Al dissolved in Zr (zirconium) (P6₃/mmc, #194) was studied in PBEsol on r2SCAN geometries (remark: the same calculation in r2SCAN missed its lab check on differences between solutes), where its activation energy for vacancy-mediated diffusion at equilibrium, referenced to the most stable site equals 3.26 eV. Interstitial Ta in monoclinic HfO2 (P21/c) (charge -2, spin 1/2, about C1 symmetry, nucleus: Hf with 7 O at 2.11 to 2.27 Å, 3.23 Å from the atom with the most spin) was studied in HSE06 hybrid DFT (remark: this charge is never the stable one), where its net spin within the atom's Voronoi cell equals 0.093 electrons, its spin-up minus spin-down s occupation in the atom's PAW sphere equals 0.001 electrons, its p contribution to the site's PAW-sphere spin magnetisation equals 0.002 electrons and its d-projected spin magnetization within the atom's PAW sphere equals 0.070 electrons. OH on unpassivated, bare Cu(111) (molecularly adsorbed at 1.14 per nm²) was studied in vdW-DF2, where its shortest interfacial O-Cu bond, adsorbate O to substrate Cu equals 2.08 Å. Within r2SCAN+rVV10, ZrO₂ in the polar orthorhombic Pca2_1 structure with Y replacing 6.25% of the cations and O vacancies on 1.56% (compensating) and 3.12% (uncompensated) of the O sites (cell relaxed to zero stress, single Zr₃₀Y₂O₆₁ SQS, lowest-energy polarization inversion path found with no imposed uniformity, 32 f.u.) (remark: not checked against measurements; the saddle is unconfirmed; a path that begins at a vacancy wasn't tried) is found to have a transition-state energy for polarization switching, relative to the initial polar state of 43.5 meV per formula unit. Within RPBE//rev-vdW-DF2, loss of one H atom from adsorbed CH₂OH to the surface, forming HCHO* and H*, on Si-terminated TaSi₂(101̄2) is found to have an Ea from the adsorbed reactant of 0.84 eV. Within r2SCAN meta-GGA, Cu on one Al site paired with F displaced from the center of a second, vacant Al site in Al (aluminium) (Fm3̄m, #225) (108-site supercell, pair separation 3.34 Å, lattice-site separation 2.82 Å, 1 common host neighbor, F coordinated by 3 Al) is found to have a change in relaxation volume upon pair formation of 0.4 Å3, a largest displacement among the host lattice atoms of 0.19 Å, a Bader charge on Cu of -0.94 e, a d_min(Cu-Al) of 2.64 Å, a displacement of Cu from the ideal lattice site of 0.18 Å and a Bader charge on F of -1.05 e. A Nᵢ center in diamond cubic elemental silicon (zero net charge, N↑ − N↓ = 1) was studied in DFT (PBEsol) (remark: from a small supercell, whose images affect the defect strongly), where its minimum nitrogen–silicon separation r_min equals 1.74 Å, its bond-stretching force constant k between N and its nearest Si neighbor equals 18.5 eV/Å², its interatomic distance r(N–Si) to the 2nd through 3rd closest Si atoms equals 1.77 Å and its N–Si stretching force constant for the 2nd to 3rd nearest Si atoms equals 13.9 eV/Å². An O atom (neighbours Ga at 1.88 Å (which has 4 O), Zn at 2.04 Å (4 O), In at 2.11 Å (5 O), Zn at 2.37 Å (4 O); 2.05 Å from the defect) at an O vacancy (charge +2; the missing O was bonded to 2 In and 2 Zn; nearest metals Zn at 2.1 Å, In at 2.3 Å, In at 2.4 Å, Zn at 2.6 Å and Ga at 3.2 Å) in InGaZnO₄ with an amorphous structure (broadened by 1 eV, energy scale aligned to the experimental peak of ZnO) was studied in LAK with a full core hole on r2SCAN geometries (remark: not checked against measurements; a learned potential made the glass), where its cross section at the 1st of 2 maxima in the O K-edge NEXAFS spectrum equals 1.03 Mb and its O K-edge XANES peak height (absolute cross section, 2nd of 2 peaks) equals 0.70 Mb. Within DFT-LDA, lithium- and tantalum-codoped wurtzite AlN, with 12.5% and 12.5% of cation sites occupied, respectively (stress-free, Al₃₆Li₆Ta₆N₄₈ SQS supercell, one configuration) (remark: not checked against measurements) is found to have an a of 3.190 Å and a c-axis lattice parameter of 4.800 Å. Within harmonic transition-state theory on r2SCAN+rVV10//rev-vdW-DF2, SiBrI₂* → SiBrI* + I* on the Si-terminated tetragonal WSi₂(112) surface (remark: the same calculation in rev-vdW-DF2 missed its lab check on barriers) is found to have a 200 °C forward rate constant, log10(k/s⁻¹) of 11.9, a 300 °C forward rate constant, log10(k/s⁻¹) of 11.9, a 400 °C forward rate constant, log10(k/s⁻¹) of 12.0 and a log10 of the site-normalized backward rate constant in s⁻¹ at unit coverages, 300 °C of 6.6. The reaction N-SiH2(NEt2)* + H → N-SiH(NEt2)* + H2 (hydrogen abstraction by a radical; following N-H* + SiH2(NEt2)2 → N-SiH2(NEt2)* + HNEt2; the grafted Si is bonded to one NH of the surface) on (0001) face of β-Si₃N₄ bearing 6.0 NH₂ and 6.0 NH per 100 Å² (calculated in a cell of 1.50 square nanometers) was studied in r2SCAN+rVV10 (remark: not checked against measurements; no saddle was found), where its activation barrier (from the start of the path) equals 0.00 eV and its overall ΔE‡ including the desorption step (greatest rise from any state to any that follows it) equals 0.06 eV. V_O + 2 F near the a-HfO₂/a-In₂O₃ interface (0.6 Å into the a-In₂O₃ from interface 1) was studied in r2SCAN meta-GGA (remark: one site in one model; shallow levels aren't counted), where its most stable defect charge state with the Fermi energy at the amorphous In₂O₃ valence-band edge equals 1 e and its stable charge q with the Fermi energy at the amorphous In₂O₃ conduction-band edge equals 0.00 e.